Computed values

formula	space group	case	method	remark	result
TiCuZnAl	Pmmm	same cell size and shape as TiAuZnAl	DFT-PBEsol	without LO-TO splitting	top zone-centre optical mode 320 cm^-1
Ru2Al2Ge	P-3m1	-	DFT-PBEsol	-	bulk modulus B0 174 GPa
Al8PAs6Sb	R3m	-	DFT-PBEsol	-	reciprocal of the direction-averaged inverse hole effective mass 0.287 m_e; G_VRH 38.36 GPa; Young's modulus E in the Hill approximation 97.43 GPa; single-crystal elastic constant C11 128.8 GPa; single-crystal elastic constant C12 44.67 GPa
Fe8Ga	I4/mmm	-	DFT-r2SCAN	-	lowest Γ-point phonon frequency excluding acoustic modes (imaginary reported as negative) 102.5 cm^-1
Li2InGaTe4	I-4	-	DFT-PBEsol	-	volume per atom 30.8 Å³/atom
CsNaLi4AsP	Pmm2	-	DFT-PBEsol	-	E_f -0.52 eV/atom
Mg3La3Zn2Al	P-62m	-	DFT-PBEsol	-	calculated VBM–CBM gap 0.00 eV
Au2In3	P-3m1	same cell size and shape as Ir2In3	DFT-PBEsol	-	D(E) averaged from about 0.2 eV below to about 0.2 eV above EF 0.349 states/eV per atom; direction-averaged Drude plasma frequency 7.060 eV; free-carrier plasma energy in the ab plane 7.065 eV; ħω_p,c 7.048 eV; direction-averaged ρλ 11.22 10⁻¹⁶ Ω m²; ρλ figure of merit for basal-plane transport 11.73 10⁻¹⁶ Ω m²
TaMo2S5Se	P3m1	-	SevenNet-l3i5 (machine-learned potential)	doubtful: it includes the strain energy of another functional's geometry	E_f -0.88 eV/atom
CrPdNi4	F-43m	same cell size and shape as WPdNi4	DFT-HSE06	-	lowest Γ-point phonon frequency excluding acoustic modes (imaginary reported as negative) 77.04 cm^-1
ZrSn2S2Se4	P3m1	uniaxially strained by +2.4% along [0001]	r2SCAN+D3(BJ)	-	mean transverse strain ε_trans -0.126 %
Cu2CdPbS2Se2	C2	-	DFT-r2SCAN	-	lowest Γ-point phonon frequency excluding acoustic modes (imaginary reported as negative) 54.02 cm^-1